Computed values

According to r2SCAN, Ti2AlN (space group P63/mmc) has a shear elastic modulus of 130 GPa and an elastic modulus of 310 GPa. In the lab, it shows a shear modulus of 120 GPa (211 MAX phase) and a Young's modulus of 285 GPa (211 MAX phase).
At the r2SCAN level, Mn<sub>2</sub>FeAl<sub>4</sub>Si<sub>2</sub> (space group I4/mmm) shows a shear elastic modulus of 148 GPa and an elastic modulus of 348 GPa.
According to r2SCAN, CuAu<sub>3</sub>Al<sub>2</sub> (space group Pmc2<sub>1</sub>) has a shear elastic modulus of 29 GPa and an elastic modulus of 82 GPa.
At the r2SCAN level, Ti3W2Pt2C4 (space group R-3m) shows a shear elastic modulus of 132 GPa and an elastic modulus of 342 GPa.
At the r2SCAN level, Y<sub>2</sub>IrSi (space group Amm2) shows a shear elastic modulus of 32 GPa and an elastic modulus of 86 GPa.
According to r2SCAN, KLaTiOF<sub>6</sub> (space group P2<sub>1</sub>) has a shear elastic modulus of 33 GPa and an elastic modulus of 83 GPa.
At the r2SCAN level, Sc<sub>2</sub>Zr<sub>2</sub>GeS<sub>8</sub> (space group C2/m) shows a shear elastic modulus of 31 GPa and an elastic modulus of 74 GPa.
At the r2SCAN level, Ca<sub>11</sub>Al<sub>14</sub>O<sub>32</sub> (space group C2) shows a shear elastic modulus of 51 GPa and an elastic modulus of 130 GPa.
At the r2SCAN+rVV10 level, Nb<sub>2</sub>C (diniobium carbide) (space group P-3m1) shows a shear elastic modulus of 101 GPa and an elastic modulus of 265 GPa.
According to r2SCAN+rVV10, LaTeF (space group P4/nmm) has a shear elastic modulus of 38 GPa and an elastic modulus of 96 GPa.
According to PBEsol, Rh<sub>6</sub>CuIn<sub>5</sub> (space group C2/m) has a shear elastic modulus of 75 GPa and an elastic modulus of 198 GPa.
At the r2SCAN+rVV10 level, Cs<sub>2</sub>Cu<sub>2</sub>TiSnO<sub>6</sub> (space group P2<sub>1</sub>/m) shows a shear elastic modulus of 14 GPa and an elastic modulus of 37 GPa.